Compound & Symmetry & Functional & Result & expt. \\
\hline
Rb₂TiSb₂S₆ & #147 & r2SCAN+rVV10 & crystallographic density Dx 3.66 g cm⁻³; decomposition energy ΔEd (compound minus competing phases) 20 meV per atom; E_coh 3.81 eV per atom & - \\
Cu3Nb4O13 & P-1 & r2SCAN & crystallographic density Dx 4.55 g cm⁻³; decomposition energy ΔEd (compound minus competing phases) 80 meV per atom; E_coh 5.89 eV per atom & - \\
KAlS₂ & #19 & r2SCAN+rVV10 & crystallographic density Dx 2.22 g cm⁻³; E_coh 4.19 eV per atom & - \\
MnRuBr6 & P312 & r2SCAN+U+rVV10 & crystallographic density Dx 4.79 g cm⁻³; decomposition energy ΔEd (compound minus competing phases) -2 meV per atom; DOS at the Fermi level 0.26 per eV per atom & - \\
FeCo₂Ge₆ & #164 & r2SCAN & crystallographic density Dx 7.43 g cm⁻³; E_coh 4.09 eV per atom; DOS at the Fermi level 0.311 per eV per atom & - \\
URhPtGaSi & Cmme & r2SCAN & crystallographic density Dx 11.77 g cm⁻³; decomposition energy ΔEd (compound minus competing phases) 143 meV per atom; E_coh 5.62 eV per atom; DOS at the Fermi level 0.67 per eV per atom & - \\
bismuth telluride bromide (BiTeBr) & #156 & PBE & crystallographic density Dx 5.85 g cm⁻³; decomposition energy ΔEd (compound minus competing phases) -32 meV per atom; E_coh 2.62 eV per atom & density 6.65 g/cm³ \\
Rb₃(BF₄)(BH₄)₂ & #44 & r2SCAN+D3 & crystallographic density Dx 2.38 g cm⁻³; decomposition energy ΔEd (compound minus competing phases) 15 meV per atom & - \\